Crystal, Space group, Theory, Result, experiment
Ni2VAl, Fm-3m, r2SCAN, theoretical density 6.83 g cm⁻³; ΔE vs. competing phases 40 meV atom⁻¹; cohesive energy of the solid 4.79 eV atom⁻¹; DOS at the Fermi level 0.76 per eV per atom, -
HfPd2Au, Pmmn, r2SCAN, magnetic moment 0.00 Bohr magnetons per atom, -
TaPtSn, "F4̄3m, No. 216", r2SCAN, maximum magnetic moment on an individual atom 0.53 Bohr magnetons; net magnetization 0.16 T; absolute DOS spin polarization at EF 73 %; E(lowest non-FM order) − E(FM) 35.9 meV per magnetic atom, -
UAl2, Fd-3m, r2SCAN, formation energy per atom -0.27 eV atom⁻¹, "formation enthalpy -92.3 kJ/mol (C15, 298 K)"
Sc₂Hf, "Cmcm, No. 63", r2SCAN, V/N 23.7 Å3/atom, -
ScGa, "Cmcm, No. 63", PBE, theoretical density 4.72 g cm⁻³; ΔE vs. competing phases -16 meV atom⁻¹; cohesive energy of the solid 3.98 eV atom⁻¹; DOS at the Fermi level 0.89 per eV per atom, -
CdCl2-type CdBr2, R-3m, r2SCAN+rVV10, theoretical density 5.22 g cm⁻³; ΔE vs. competing phases -110 meV atom⁻¹; cohesive energy of the solid 2.46 eV atom⁻¹, "density 5.192 g/cm³ (C19), cohesive energy 156.4 kcal/mol, or 2.261 eV per atom (298 K)"
Li₂SiO₃, "Cmc2₁, No. 36", r2SCAN, formation energy per atom -2.73 eV atom⁻¹, "formation enthalpy -1649.5 kJ/mol (orthorhombic, 298.15 K)"